Computed values

Task: estimate the DFT (PBEsol) result for MnAl (P4/mmm).
Answer: density of electronic states g(E) within roughly 0.4 eV on either side of the Fermi level 0.597 states/eV per atom, spin polarization near E_F -40.50 % and maximum local spin moment 2.281 μ_B
In the lab, MnAl (τ, P4/mmm) shows an ordered moment of 1.94 μB (for Mn).

Q: What does HSE06 hybrid DFT give for MgY4Ga3 (P4/mmm)?
A: The density of electronic states g(E) within roughly 0.4 eV on either side of the Fermi level is 0.424 states/eV per atom.

Q: What does HISS give for Ta3WSe8 (Cm)?
A: The calculated VBM–CBM gap is 0.00 eV.

Q: What does r2SCAN meta-GGA give for BaScCuTe2Se (Cmc2_1)?
A: The electron band mass is 0.68 mₑ.

Q: What does DSH give for Al substituting for Mg in MgBrAt (C2/m) (1 in 12) (remark: doubtful)?
A: The calculated widest gap in the density of states around E_F is 1.833 eV.

Q: What does r2SCAN meta-GGA give for Sc-site Ta (Ta_{Sc}) in Sc2Se (P6_3/mmc) (1 out of 16)?
A: The lattice constant a is 3.560 Å, the length of lattice vector c is 12.22 Å, the average of the 3 shortest interatomic distances from the doping site is 2.721 Å and the volume change per atom is -2.279 %.

Q: What does r²SCAN+SOC give for a neutral Ti vacancy (site 3 of 3) in HfTi6SiC4 (P-6m2) (48-atom cell)?
A: The density of electronic states g(E) within roughly 0.4 eV on either side of the Fermi level is 0.436 states/eV per atom.

Task: estimate the DFT-LDA result for the (0001) surface of TiZn3 (P63/mmc) (10.7 Å film).
Answer: calculated VBM–CBM gap 0.00 eV

Task: estimate the LMBJ result for a neutral Mg-on-Mn antisite in Li2MgMnF6 (R3) (40-atom cell).
Answer: net spin magnetic moment per cell 15 μ_B and maximum local spin moment 4.706 μ_B

Task: estimate the MS-PBEl result for Al-site Cd (Cd_{Al}) in ZrRuAl (P31m) (1 out of 9).
Answer: density of electronic states g(E) within roughly 0.4 eV on either side of the Fermi level 0.685 states/eV per atom

Q: What does r2SCAN meta-GGA give for SrCa3Pt (Pm-3m)?
A: The lattice constant a is 5.714 Å.

Task: estimate the HSE03 result for a slab cut parallel to the (0001) plane of CaAu3Zn3 (slab thickness of about 10 Å, indexed in the ordered cell, Ca atoms nearest the surface replaced with Sr).
Answer: density of electronic states g(E) within roughly 0.2 eV on either side of the Fermi level 0.320 states/eV per atom

Task: estimate the r²SCAN+D3(BJ) result for Hf2TaTe6 (C2/m).
Answer: enthalpy of formation -0.75 eV per atom

Q: What does DFT (PBEsol) give for Ge-site Ga (Ga_{Ge}) in Y2GeMoO8 (I-4) (1 out of 4)?
A: The energy of substitution is 2.18 eV.

Q: What does r2SCAN meta-GGA give for a (110) slab of Sc5Ru4In (P4/mmm) (9.1 Å thin film)?
A: The mean nearest-neighbour distance is 2.723 Å, the slab thickness between the outermost nuclei is 7.112 Å and the separation of the closest pair of atoms is 2.617 Å.

Q: What does r²SCAN+SOC give for Ti3Nb3Ge2Si (P-62m)?
A: The V/N is 16.2 Å^3/atom.